With DFT-r2SCAN, we obtain for Sb2(SO4)3 [R-3] a principal EFG component V_zz at the S site of -3.91 ×10²¹ V/m², a S quadrupolar asymmetry parameter η_Q of 0.88, a magnitude of the S quadrupole coupling constant of 6.56 MHz and a frequency of the uppermost S NQR line of 3.68 MHz.

With DFT-r2SCAN, we obtain for Ag5Pb2O6 [P-31m] a resistivity–mean free path product along the worst axis of 78.4 ×10⁻¹⁶ Ω m².

With DFT-r2SCAN, we obtain for Y2In2AlSn3 [Pmmm] an unscreened Drude plasma frequency ħω_p of 6.39 eV, a smallest principal value of unscreened ħω_p of 6.34 eV, a lowest plasmon energy of 13.32 eV, a LSPR quality factor −ε′/ε″ (λ = 633 nm) of 0.65, a solar absorptance α_s (opaque) of 25 % and a daylight transmittance of a 10 nm film of 17 %.

Calculations on BaCuTaS4 [P21/m] with DFT-HSE06 yield a calculated min. direct gap of 2.49 eV, a calculated electronic band gap E_g with SOC included of 2.11 eV and a calculated minimum direct band gap with spin-orbit coupling of 2.48 eV.

Calculations on YGaSe2 [R-3m] with r2SCAN+rVV10 yield an electron DOS effective mass of 1.7 m0, an effective density of states in the conduction band at room temperature of 5.5e+19 cm^-3, an energy separation between the two lowest conduction bands of 0.79 eV, a hole mass of 0.22 m0, a valence-band density-of-states effective mass of 0.21 m0 and an effective density of states in the valence band at room temperature of 2.4e+18 cm^-3.

With DFT-r2SCAN, we obtain for YScNb2Ge2 [P4mm] an absorptive part of the interband relative permittivity at 3 eV of 18 and an absorptive part of the interband relative permittivity at 5 eV of 8.0.

Calculations on NiTi2Te4 [C2/m] with DFT-r2SCAN yield a C46 of 8.4 GPa.

Calculations on C13H8BrNO3S [P-1] with r2SCAN+rVV10 yield a m_e* of 3.40 m0.